[r2SCAN+rVV10] reorganized amorphous InGaZnO4 surface with OH termination after HCl adsorption to a coverage of 3.4 nm⁻², simulation cell with a 1.16 nm² cross-section parallel to the surface (remark: a rebuilt layer, which a real surface needn't reach; from a provisional projection; one patch of a glass that a learned potential made): avg. ICOHP (Ga–O back bonds, intact), before modification, surface Ga binding 1 added Cl = -5.99 eV, ⟨ICOHP⟩ of intact Ga–O backbonds, after modification, surface Ga with 1 added Cl = -5.24 eV
[r2SCAN+rVV10//rev-vdW-DF2] the reaction cyclo[CH(SiI2)CHCHCHCH]* → cyclo[CH(SiI)CHCHCHCH]* + I* on Si-terminated TiSi(210) (axes b < c < a) (remark: not checked against measurements): reaction energy with each species adsorbed separately = -0.06 eV
[rev-vdW-DF2//r2SCAN+rVV10] α-cristobalite SiO2(101) surface with a coverage of 4.9 F/nm², etch step (*O)2SiF2 + HF(g) → (*O)SiF3 + *OH (HF breaking the Si-O back bond; once the site has reacted with 1 HF), computational cell spanning 1.63 nm² in the surface plane (remark: r2SCAN+rVV10 missed its lab check on barriers): forward barrier from the adsorbed state = 1.01 eV, E_TS (relative to separated reactants) = 0.82 eV, reverse barrier height = 1.00 eV, E_a,overall (largest value of later-state energy minus earlier-state energy) = 1.01 eV
[GGA-PBEsol] polar Pca2₁ ZrO2 containing La on 6.25% of cation sites together with compensating O-site vacancies on 1.56% of O sites, ε_biax = -3%, (001) film, one Zr30La2O63 SQS, monodomain, axes: 1 long, 3 along P (P = 0 in fluorite) (remark: not checked against measurements): e31 = -0.33 C m⁻², e32 = -1.78 C m⁻², e15 = 0.05 C m⁻², e24 = 0.86 C m⁻²
[r2SCAN meta-GGA] Σ3 [1-10] asymmetric tilt grain boundary with (771)/(113) boundary planes in fcc Ir: r_max of interstitial sites (site centre to nearest nucleus) = 2.08 Å
[r2SCAN molecular dynamics] initially bare W(110), then modified (added H: 4.7 per nm²), recoil ejection of H from the surface, kick along the outward normal to the H atom, which has 3 H-W bonds to the surface and is outermost, 0.85 nm² cell at 0 K, one trajectory after a recoil of 3.329 eV: normal translational energy E_n of H at time 2.19 fs = 2.77 eV, normal translational energy E_n of H at time 4.75 fs = 1.71 eV, normal translational energy E_n of H at time 8.2 fs = 0.75 eV, normal translational energy E_n of H at time 13.24 fs = 0.35 eV, normal translational energy E_n of H at time 20.04 fs = 0.18 eV
[harmonic transition-state theory on r2SCAN+rVV10//rev-vdW-DF2] reaction TiCp(NH)* + H* → Ti(NH)* + CpH* on N/Ti-terminated TiN(100) (remark: the same calculation in rev-vdW-DF2 missed its lab check on barriers; only an estimate, as no saddle converged): 200 °C forward rate constant per site at unit coverages, log10(k/s⁻¹) = -16.4, 300 °C forward rate constant per site at unit coverages, log10(k/s⁻¹) = -11.1, 400 °C forward rate constant per site at unit coverages, log10(k/s⁻¹) = -7.3, log₁₀(k_−1/s⁻¹), reverse step, per site with θ = 1 for each reacting adsorbate, T = 300 °C = 11.7
[one-shot HSE06 on r2SCAN+rVV10 orbitals and geometries] free-standing rutile (P42/mnm) SnO2(100) slab with 6 cation layers, +2% in-plane biaxial strain, unpassivated (remark: not checked against measurements; a one-shot gap may be too wide; the k-mesh can miss a band edge): average electron affinity (EA) of the top and bottom surfaces = 6.29 eV, calculated electronic band gap (counting any surface states) = 2.8 eV
[r2SCAN-D4//ωB97X-D3(BJ)] gas-phase dissociation MgMe(OH) → MgMe + OH (remark: not checked against measurements): D_0 = 4.54 eV
[r2SCAN+rVV10] Ir_1 on Ta(110): shortest interatomic distance to Ta at the equilibrium adsorption site (lowest in energy) = 2.45 Å, h_ad at the global-minimum site (zero at the clean surface's outermost atom) = 1.74 Å, Bader partial charge at the energetically preferred site = -1.21 e, absolute value of the Hirshfeld-projected spin moment on the adatom, most stable site = 0.00 μB
[rev-vdW-DF2] AlH2F* on Mo(110) (remark: this method missed its lab check on binding energies; some starts fell apart, so it may be short-lived): harmonic-oscillator adsorption free energy at 10 Pa, 200 °C = -1.77 eV, harmonic-oscillator adsorption free energy at 10 Pa, 300 °C = -1.52 eV, harmonic-oscillator adsorption free energy at 10 Pa, 400 °C = -1.27 eV
[rev-vdW-DF2//r2SCAN+rVV10] hydrogen-covered silicon (001)-2×1 surface containing nonrebonded SB steps, reaction SiH4(g) + H* → SiH3* + H2(g) (exchange with a surface group; the molecule's Si atom gives one of its own H atoms to the leaving group, and takes the surface's) at a surface Si atom at a step's edge, cell cross-section 4.73 nm² parallel to the surface (remark: not checked against measurements; a lower path may exist): E_a (relative to the adsorbed state) = 2.21 eV, TS energy vs. separated reactants = 2.02 eV, ΔE‡_rev (adsorbed products) = 2.10 eV, ΔE‡_overall, largest rise from any state to a subsequent one, desorption step included = 2.21 eV
[r2SCAN with HSE06 band edges] rhombohedral lanthanum aluminium oxide, Pt_i defect (remark: a lower state may be missing; such peaks were too low in GaN): PL peak position for radiative hole capture by the 0 charge state = 1.19 eV
[HSE06 hybrid DFT] β-Si3N4 in P63/m, Se on N's site, on the N site with 3 Si neighbours at a mean 1.74 Å, net spin 0 μB at charge -1 and 1 μB at charge -2, in a metastable form at charge -1 (remark: it has rearranged away from the named sites; one charge is never the lowest (negative U)): double acceptor level (−1/−2) above E_v = 4.26 eV, double acceptor level (−1/−2) below E_c = 1.51 eV
[B3LYP-D4/C-PCM with 12 explicit outer waters] aqueous [TeCl6]²⁻ ion, singlet with an octahedral ligand arrangement: average bond distance r(Te–Cl) = 2.603 Å, H-bond count with outer waters (solute as donor) = 0.00, total number of HBs accepted from the outer solvating waters = 7
[r2SCAN+rVV10] polar Pca2₁ HfO2 containing Ca on 3.12% of cation sites together with compensating O-site vacancies on 1.56% of O sites, (111) layer under equibiaxial strain of -2%, one Hf31CaO63 special quasi-random cell, domain-wall-free switching with interchange of spacer and polar sublayers (remark: this method missed its lab check; real films switch at far lower fields): intrinsic coercive field for forward switching, from the steepest slope of the energy path = 13.2 MV/cm, backward intrinsic coercive field (maximum-slope estimate from the switching path) = 9.7 MV/cm
[harmonic transition-state theory on optB88-vdW//rev-vdW-DF2] O3* → O2* + O* on Cp-precovered Ru(0001) (1.3 Cp/nm²), 1.59 nm² of surface per periodic cell (remark: the same calculation in rev-vdW-DF2 missed its lab check on clean surfaces' barriers; an adsorbed state may be short-lived; it may split as it lands; no saddle, as the path falls straight to the products; may be too fast, as any rise to the separated fragments isn't counted; a reactant or product has no intact minimum; further bonds break past the saddle): log₁₀(k_−1/s⁻¹), reverse step, per site with θ = 1 for each reacting adsorbate, T = 300 °C = -14.8
[r2SCAN with semicore states] a-In–Ga–Zn–O with cation ratio In:Ga:Zn = 1:2:1, Zn atom (bonded to 4 O at 1.91 to 2.14 Å), defect-free quenched configuration #4 (remark: such values missed their lab check; a learned potential made the glass; the sign means little, as η is near 1): ⁶⁷Zn C_Q = -23.6 MHz
[LAK on r2SCAN geometries] a-In–Ga–Zn–O with cation ratio In:Ga:Zn = 4:2:3, In atom (bonded to 5 O at 2.04 to 2.17 Å), defect-free quenched configuration #6 (remark: such values missed their lab check, which had only other elements; a learned potential made the glass): ¹¹⁵In quadrupole coupling C_Q (eQV_zz/h) = -121 MHz
[HSE06 + Boltzmann transport with a constant relaxation time] BaCu8P4 in I4/m, tetragonal, r2SCAN-relaxed structure (remark: the same calculation in r2SCAN missed its lab check on Hall coefficients for a constant mean free path; so anisotropic that a polycrystal's value can lie far from the mean): low-field Hall coefficient R_0 for H ∥ a at T = 295 K = 3.43 ×10⁻¹⁰ m³/C, low-field ordinary Hall coeff. (295 K, B ∥ c, n-type negative) = 11.4 ×10⁻¹⁰ m³/C, orientationally averaged weak-field ordinary Hall coefficient at 295 K = 6.08 ×10⁻¹⁰ m³/C
[r2SCAN+rVV10] amorphous Al2O3 bearing 7.2 OH groups per square nanometer, Ti atom (bonded to 4 I, and to 2 O of the surface) of intact adsorbed TiI4, areal coverage of 0.90 per square nanometer (remark: one small patch, and a learned potential made the glass; the surface is metastable, as it has a lower form; partly dissociated, with a bond stretched by over 18%; a bond of the surface opens): smallest bond length d(Ti–I) = 2.64 Å, max. Ti-I bond distance = 3.00 Å, distance from Ti to the nearest surface O atom = 1.97 Å, distance from Ti to the farthest surface O atom bonded to it = 2.04 Å, vertical position with respect to the top non-H surface atom prior to adsorption = 0.2 Å
[B2GP-PLYP-D3(BJ)//ωB97X-D3(BJ)] the gas-phase ion-pair formation e⁻ + NiO2 → NiO⁺ + O⁻ + e⁻ (remark: not checked against measurements; a ground state's spin is unsure): thermodynamic energy threshold E_thr at 0 K = 10.22 eV
[HISS] monoclinic hafnium(IV) oxide, P_O defect, oxygen site having 3 hafnium neighbours, mean distance 2.08 Å, excess of spin-up over spin-down worth 1 μB at charge +2 and 0 μB at charge +1, charge +1 relaxed to a metastable form (remark: it has rearranged away from the named sites; one charge is never the lowest (negative U); the host also self-traps holes; from an extrapolated curve; such barriers missed their lab check, and real ones can be far lower): classical hole capture barrier at charge +1 from the configuration coordinate diagram = 1.29 eV
[PBEsol ΔSCF on HSE06 geometries] o-Hf0.5Zr0.5O2(100)/a-SiO2 heterostructure, O atom (bonded to 1 Si at 1.65 Å, 1 Hf at 2.22 Å and 1 Zr at 2.30 Å; 3.8 Å from the defect's centre; at the interface) at an O vacancy (charge +2; 0.4 Å into the orthorhombic Hf0.5Zr0.5O2 from the interface) in a stack (remark: atoms' shifts narrowly missed their lab check; one small model of the interface; the alloy is an ordered stand-in; atoms move off their sites): core-level O 1s binding-energy shift (relative to the mean line inside the orthorhombic Hf0.5Zr0.5O2 without the defect) = 0.70 eV, initial-state part of the O 1s shift (relative to the mean line inside the orthorhombic Hf0.5Zr0.5O2 without the defect) = 0.14 eV, final-state relaxation contribution to the O 1s binding energy shift relative to the average for atoms inside pristine orthorhombic Hf0.5Zr0.5O2 = 0.56 eV
[HSE06 hybrid DFT] O vacancy in an Mo(110)–m-HfO2(010)–Mo(110) sandwich containing 5.6 surplus O atoms per nm², 4.4 angstrom from the electrode's outer atomic plane at interface no. 1, inside monoclinic HfO2, bonding partners 4 Hf, 9.4×10¹³ per square centimetre (remark: one site in one model; not checked against measurements): formation energy at the Fermi energy of the electrode, using the O2 molecule as the chemical potential reference = 6.32 eV, E_scav(O), this site → interstitial in the electrode interior (negative = exothermic) = 5.82 eV, energy cost of taking O from this site to the nearer interface (negative = energy gain) = 2.64 eV
[HSE06 on r2SCAN geometries] a-In2O3, In atom (bonded to 5 O; 3.67 Å from the defect) at an O vacancy (charge +2; the missing O was bonded to 4 In; nearest metals In at 2.2 Å, In at 2.5 Å, In at 2.9 Å, In at 3.0 Å and In at 3.6 Å) (remark: such values missed their lab check, which had only other elements; a learned potential made the glass): ¹¹⁵In quadrupole coupling C_Q (eQV_zz/h) = -147 MHz
[PBE0-D3(BJ)//ωB97X-D3(BJ)] the gas-phase dissociation ZnMe2(thf) → ZnMe2 + THF, thf: tetrahydrofuran (remark: not checked against measurements): D_0 = 0.24 eV
[r2SCAN+rVV10//rev-vdW-DF2] chlorine-assisted abstraction BH3* + Cl* → BH2* + HCl* on Rh(111) precovered with 4.0 Cl per nm², 1.01 nm² of surface per periodic cell (remark: not checked against measurements; an adsorbed state may be short-lived; the slab's lower magnetic state isn't used): reaction energy with each species adsorbed separately = 1.09 eV
[PBE0-D3(BJ)/SMD//B3LYP-D4] aqueous Ge–Sn oxidation reaction between H2O2 and the GeF3–SnH3 molecular cluster model of GeSn, 3 more waters included explicitly, 1 mol dm⁻³ etchant, oxidation proceeds stepwise (remark: this method missed its lab check): Gibbs energy of the fourth transition state relative to the separated reactants (Sn-O forms and Sn-O breaks, 25 °C) = 72.0 kJ/mol, Gibbs energy of the fourth intermediate relative to the separated reactants (with the bond broken and nothing in its place, 25 °C) = 44.8 kJ/mol, Gibbs energy of the fifth transition state relative to the separated reactants (Ge-O forms and O-O breaks, 25 °C) = 89.9 kJ/mol, ΔG(separated reactants → product complex) at 25 °C = -336.3 kJ/mol
[r2SCAN meta-GGA] Ru(0001)/a-SiO2/Ru(0001) stack with 1.1 extra O atoms per nm², O atom (bonded to 2 Si at 1.59 to 1.62 Å with an angle of 161°; 5.0 Å into the amorphous SiO2 from the electrode's outer plane) in a stack (remark: one small model of the interface): topological (Bader) charge of O in the ground state = -1.69 e, number of screening electrons drawn onto the core-hole atom in states within roughly 1 eV of the Fermi energy = 0.00
[r2SCAN+rVV10] a-ZrF4, reaction ZrCl* + F* + SiCl4(g) → ZrCl2* + SiFCl3(g) at a top Zr atom (originally bonded to 6 F), simulation cell with a 1.39 nm² cross-section parallel to the surface (remark: not checked against measurements; a state may be metastable; one site of one small amorphous model): ΔE_uptake of the ligand = 0.08 eV
[PBEsol ΔSCF on r2SCAN geometries] zincblende SiGe, P_Ge-O_i associate, an ordered alloy, charge +1, atom: P with 4 Si at 2.29 to 2.37 Å and 1 O at 2.80 Å, part of the defect (remark: such values missed their lab check, which had only other elements; one k-point can split like atoms by about 0.3 eV): P 2p core-level binding energy shift relative to substitutional P on the Ge site in charge state +1 = -0.20 eV